{"compound": "olivine-type Ca₂SiSe₄", "system": "gap: HSE06, wavelength: 589, thickness: 500", "method": "an independent-particle absorption spectrum (r2SCAN, shifted to HSE06's gap)", "calculated offset of the absorption edge above Eg [eV]": 0.37, "n at 589 nm": 2.28, "double refraction for 589 nm light": 0.060}
{"compound": "Ba₈LaCr₇F₄₀", "space_group": "P1, No. 1", "system": "gap: own, wavelength: 589, thickness: 500", "method": "r2SCAN+U", "calculated offset of the absorption edge above Eg [eV]": 1.23, "calculated Kane energy EP of the lowest direct interband transition [eV]": 0.00, "n at 589 nm": 1.64, "double refraction for 589 nm light": 0.021}
{"compound": "chalcopyrite-type AgFeS₂", "system": "gap: own, wavelength: 589, thickness: 500", "method": "r²SCAN", "calculated offset of the absorption edge above Eg [eV]": 0.36, "calculated Kane energy EP of the lowest direct interband transition [eV]": 0.53, "n at 589 nm": 3.41, "double refraction for 589 nm light": 0.517}
{"compound": "Cu₂SiS₃", "space_group": "Cmc2₁, No. 36", "system": "gap: HSE06, wavelength: 589, thickness: 500", "method": "an independent-particle absorption spectrum (r2SCAN, shifted to HSE06's gap)", "calculated offset of the absorption edge above Eg [eV]": 0.51, "n at 589 nm": 2.83, "double refraction for 589 nm light": 0.127}
{"compound": "Mg2Mn2Ta2O9", "space_group": "P-3c1", "system": "gap: HSE06, wavelength: 589, thickness: 500", "method": "an independent-particle absorption spectrum (r2SCAN, shifted to HSE06's gap)", "calculated offset of the absorption edge above Eg [eV]": 0.27, "n at 589 nm": 2.05, "double refraction for 589 nm light": 0.061}
{"compound": "m-Li₂ZrO₃", "system": "gap: HSE06, wavelength: 589, thickness: 500", "method": "an independent-particle absorption spectrum (r2SCAN, shifted to HSE06's gap)", "calculated offset of the absorption edge above Eg [eV]": 0.50, "n at 589 nm": 1.95, "double refraction for 589 nm light": 0.069}
{"compound": "HfSnO₄", "space_group": "Cmmm, No. 65", "system": "gap: G0W0, wavelength: 589, thickness: 500", "method": "an independent-particle absorption spectrum (r2SCAN, shifted to G0W0's gap)", "calculated offset of the absorption edge above Eg [eV]": 0.64, "n at 589 nm": 1.96, "double refraction for 589 nm light": 0.103}
{"compound": "Hg₃In₂Se₆", "space_group": "C2, No. 5", "system": "gap: HSE06, wavelength: 589, thickness: 500", "method": "an independent-particle absorption spectrum (r2SCAN, shifted to HSE06's gap)", "calculated offset of the absorption edge above Eg [eV]": 0.08, "n at 589 nm": 3.07, "double refraction for 589 nm light": 0.072}
{"compound": "calcium ferrite-type SrIn₂O₄", "system": "gap: HSE06, wavelength: 589, thickness: 500", "method": "an independent-particle absorption spectrum (r2SCAN, shifted to HSE06's gap)", "calculated offset of the absorption edge above Eg [eV]": 0.31, "n at 589 nm": 2.02, "double refraction for 589 nm light": 0.032}
{"compound": "Cd₃TeS₂", "space_group": "Fdd2, No. 43", "system": "gap: HSE06, wavelength: 589, thickness: 500", "method": "an independent-particle absorption spectrum (r2SCAN+rVV10, shifted to HSE06's gap)", "calculated offset of the absorption edge above Eg [eV]": 0.10, "n at 589 nm": 2.71, "double refraction for 589 nm light": 0.034}
{"compound": "BaYCuS₃", "space_group": "Cmcm, No. 63", "system": "gap: HSE06, wavelength: 589, thickness: 500", "method": "an independent-particle absorption spectrum (r2SCAN, shifted to HSE06's gap)", "calculated offset of the absorption edge above Eg [eV]": 0.64, "n at 589 nm": 2.54, "double refraction for 589 nm light": 0.084}
{"compound": "Mn₃Ge₅Br₁₆", "space_group": "Cm, No. 8", "system": "gap: HSE06, wavelength: 589, thickness: 500", "method": "an independent-particle absorption spectrum (r2SCAN, shifted to HSE06's gap)", "calculated offset of the absorption edge above Eg [eV]": 0.20, "n at 589 nm": 2.21, "double refraction for 589 nm light": 0.058}